Simulation summary

Within DFT (PBEsol), Zn3Ga5 [R-3m] is found to have a mean density of states in a window of roughly ±0.4 eV centred on EF of 0.354 states/eV per atom. Within DFT (PBEsol), the (100) surface plane of FeNi6 [I4/mmm, #139] (3.7 Å thick film) (remark: doubtful) is found to have a net magnetization of 1.02 μB/atom. Within PET-OMat-S (machine-learned potential), Cu3SbTe4 [I-42m] is found to have an elastic modulus C44 of 18.89 GPa, a νH of 0.369, a longitudinal wave speed cL in a polycrystal of 3.400 km/s, a shear sound speed (polycrystalline) of 1.547 km/s and a Debye temperature (elastic) of 169.9 K. Within HSE06 hybrid DFT, the (010) surface plane of Ti3In2Se6 [C2/m, #12] (10.6 Å thick film) is found to have a work function of 4.29 eV. Bi_Se (site 1 of 4) in Mg3Cd3Se4Te2 [P3m1, #156] (sublattice concentration 1/16) was studied in HSE06 hybrid DFT (remark: doubtful: a missing or small moment may come from starting with too little spin, or none), where its calculated widest DOS gap near the Fermi level EF equals 1.032 eV, its net magnetic moment of the simulation cell (spin only) equals 0.000 μ_B and its maximum atom-resolved spin moment equals 0.000 μ_B. Within DFT (PBEsol), ScHfIr2 [I4/mmm, #139] is found to have a bulk modulus B of 203 GPa. Within r2SCAN meta-GGA, the (100) surface of ScGeTaO6 [P42nm] (4.6 Å film) is found to have an EA of 3.90 eV. The (001) surface plane of Ta2Mn [I4/mmm, #139] (4.8 Å thick film) was studied in HSE06 hybrid DFT (remark: doubtful: it includes the strain energy of another functional's geometry), where its surface energy per unit area equals 3.40 J/m2. Within PET-OMat-S (machine-learned potential), Mg4Zn2Cd2TeSSe6 [Cm, #8] is found to have a shear sound speed (polycrystalline) of 2.020 km/s and a Debye temperature (elastic) of 224.7 K. The (100) surface plane of MgCdZn4O6 [C2/m, #12] (13.0 Å thick film) was studied in HLE16, where its calculated minimum direct energy gap equals 2.259 eV. Neutral Nb_Hf (next to 2 C and 4 N) in Hf2Nb2CN3 [P4/mmm, #123] (32-atom simulation cell, with respect to the elemental phases) was studied in DFT (PBEsol), where its energy of formation equals 1.11 eV. Within r²SCAN+D3(BJ)-ATM+SOC, the (001) surface plane of Pt4In [Imma, #74] (6.9 Å thick film) is found to have a work function of 4.65 eV. Within MACE-MPA-0 (machine-learned potential), Cu3Nb2O8 [P-1, #2] (remark: not the ground state) is found to have a cell volume per atom of 12.2 A^3/atom. Mg2Cd2ZnS5 [Imm2, #44] was studied in HSE06 hybrid DFT, where its calculated widest DOS gap near the Fermi level EF equals 3.076 eV and its calculated occupied-unoccupied gap equals 3.076 eV. Within r2SCAN meta-GGA, CaMnCl4 [P2/m, #10] is found to have a net magnetization of 0.83 μB/atom. MnS5F [P1] was studied in rVV10, where its average spacing between neighboring layers equals 7.323 Å.